## Ru-doped Σ9 (221)[1-10] symmetric tilt grain boundary of fcc Cu, 1 solute atom per 0.77 nm²
r²SCAN results
remark: only its sign was checked against measurements
Rice-Wang change in the work of separation per solute atom (negative if embrittling) (solute at its most stable site on either fracture surface): 0.05 eV
change in the work of separation per area (solute at its most stable site on either fracture surface): 0.01 J/m²

## Pd at the (10-12)[1-210] symmetric tilt grain boundary in hcp Ru, one solute atom per 0.69 nm²
r²SCAN results
remark: only its sign was checked against measurements
Rice-Wang change in the work of separation per solute atom (negative if embrittling) (solute at its most stable site on either fracture surface): -0.93 eV
change in the work of separation per area (solute at its most stable site on either fracture surface): -0.22 J/m²